nickel disilicide in #225, Ta dissolved, Δμ<sub>i</sub> ≤ 0 and vacancy E<sub>f</sub> ≥ 0 as the only bounds on the rich limits, no limits from other compounds; r²SCAN (remark: not checked against measurements; this route is in doubt); activation energy for interstitial diffusion at equilibrium under Ni-rich conditions, referenced to the most stable site 5.42 eV; activation energy for interstitial diffusion at equilibrium under Si-rich conditions, referenced to the most stable site 5.37 eV
HCN(ads) → CH(ads) + N(ads) on Al/Cu-terminated η2-CuAl(001) in the b < c < a axis setting; harmonic transition-state theory on RPBE//rev-vdW-DF2 (remark: the barrier may be too low, as DFT didn't follow the whole path); log10 k<sub>f</sub>(200 °C) in s⁻¹ -8.5; log10 k<sub>f</sub>(300 °C) in s⁻¹ -4.8; log10 k<sub>f</sub>(400 °C) in s⁻¹ -2.2; log10 of the reverse rate constant in s⁻¹ at 300 °C, per site at unit coverages -3.3; log10 of the reactive sticking probability at 300 °C -13.8
Si-O bond breaking by H<sub>3</sub>PO<sub>4</sub>(aq) in SiO<sub>2</sub> modeled as a Si(OSiH<sub>3</sub>)(OH)<sub>2</sub>-OSiH<sub>3</sub> cluster, extra explicit waters: 4, etchant: 1 M, mechanism: associative; LC-ωPBE-D3(BJ)/SMD//B3LYP-D4 (remark: this method missed its lab check); Gibbs free energy barrier at 25 °C (largest rise from the reactants or any preceding minimum) 66.4 kJ mol⁻¹; log10 of the per-bond transition state theory rate in s⁻¹ at 25 °C in 1 M etchant 1.2
wurtzite gallium nitride, sulfur at the nitrogen position complexed with a vacancy on the gallium sublattice, charge -1, spin 1/2, about C1 symmetry, nucleus: Ga with 4 N at 1.94 to 1.95 Å, 4.73 Å from the atom with the most spin; DD-PBE0 on HSE06 geometries; ⁶⁹Ga quadrupole coupling constant -2.05 MHz; Voronoi spin population of the atom 0.003 electrons
titanium trialuminide in #139, vacancy-mediated migration of vanadium, solute V substituted for Al plus an Al vacancy as the starting pair, whose minimum-energy configuration has V on the Ti site, rich conditions bounded by the pure elements or by vacancies forming spontaneously, ignoring competing phases; optB86b-vdW on r²SCAN geometries (remark: the same calculation in r2SCAN missed its lab check; a lower, disordered structure isn't counted; an upper bound; diffusion in real samples may be far faster); Q with thermal equilibrium vacancies (Ti-rich limit) 2.82 eV; Q with thermal equilibrium vacancies (Al-rich limit) 3.36 eV
clean TiN(100), surface N atom (bonded to 5 Ti, and to Ga of the adsorbate; level with the adsorbate-free surface's top heavy atom) beside the adsorbed product of the step GaEt3 → GaEt2* + Et*, adsorbed at a surface density of 0.86 × 10¹⁴ per cm²; r²SCAN ΔSCF on r²SCAN+rVV10 geometries (remark: its lab check passed, but had no case like this; the product may have lower forms); N 1s binding energy (referenced to the Fermi level, calibrated to one measured line) 397.00 eV; N 1s binding energy shift relative to the substrate peak -0.22 eV; initial-state contribution to the N 1s core-level shift relative to the substrate peak -0.12 eV; N 1s core-level shift from the substrate line (final-state part only) -0.10 eV
4H-silicon carbide, boron at the silicon position complexed with sulfur at the carbon position, 4H polytype, charge 0, spin 1/2, on the hexagonal site of C and the hexagonal site of Si, about Cs symmetry, nucleus: S with 1 B at 2.09 Å and 3 Si at 2.18 to 2.23 Å, part of the defect, 2.23 Å from the atom with the most spin; HSE06 (remark: the cell is far too small for this state; sensitive to the k-mesh); quadrupole coupling constant (QCC) eQV_zz/h for sulfur-33 2.90 MHz; asymmetry of the EFG tensor 0.56; Voronoi spin population of the atom 0.023 electrons; spin-up minus spin-down s occupation in the atom's PAW sphere 0.009 electrons; net p-electron spin within the atom's projector augmented-wave sphere 0.006 electrons; integrated d spin density inside the atomic PAW sphere 0.002 electrons
a-In-Ga-O (cation ratio In:Ga = 2:1), In atom (bonded to 5 O; to 6 O without the defect; 2.31 Å from the defect) at an O vacancy (charge +2; the missing O was bonded to 2 In and 1 Ga; nearest metals Ga at 2.0 Å, In at 2.3 Å, In at 2.5 Å, Ga at 2.7 Å and In at 3.0 Å); HSE06 on r²SCAN geometries (remark: such values missed their lab check, which had only other elements; a learned potential made the glass; the sign means little, as η is near 1); ¹¹⁵In C_Q 205 MHz
bare NiSi(010), in the setting Pnma, whose b is the shortest axis, surface Si atom (bonded to 4 Ni and Si, and to N of the adsorbate; 0.1 Å above the adsorbate-free surface's top heavy atom; one of 2 alike) beside intact adsorbed Hf(NEtMe)4, coverage 0.44 per nm²; r²SCAN ΔSCF on r²SCAN+rVV10 geometries (remark: its lab check passed, but had no case like this; the thin slab distorts; the surface is metastable, as it has a lower form); Si 2p3/2 binding energy (referenced to the Fermi level, calibrated to one measured line) 99.75 eV; Si 2p3/2 binding energy shift relative to the substrate peak 0.18 eV; initial-state contribution to the Si 2p3/2 core-level shift relative to the substrate peak 0.07 eV; Si 2p3/2 core-level shift from the substrate line (final-state part only) 0.11 eV
ruthenium monosilicide in #221, under uniaxial compression along [111], all other stress components relaxed; r²SCAN; change in volume when compressed to 0.8% strain -0.2 %; change in volume when compressed to 2% strain -0.5 %; change in volume when compressed to 4% strain -1.0 %; change in volume when compressed to 6% strain -1.6 %; change in volume when compressed to 8% strain -2.4 %; change in volume when compressed to 10% strain -3.2 %
subsurface C_i at the Ni-terminated δ-Ni<sub>2</sub>Si(100) surface, cell convention b < a < c, C, 1.9 nm⁻², most stable site located 2.15–4.3 Å under the surface; r²SCAN+rVV10 on rescaled rev-vdW-DF2 geometries (remark: the same calculation in rev-vdW-DF2 missed its lab check on pure metals); relative energy vs. surface C 1.45 eV
corundum (alumina), germanium at the aluminum position complexed with germanium at the aluminum position, charge +1, spin 1/2, about C3 symmetry, nucleus: O with 2 Al at 1.85 to 1.88 Å and 1 Ge at 1.93 Å, 2.25 Å from the atom with the most spin, mean of 3 alike; r²SCAN on HSE06 geometries (remark: this charge is never the stable one; the sign means little, as η is near 1); e²qQ/h for ¹⁷O 3.10 MHz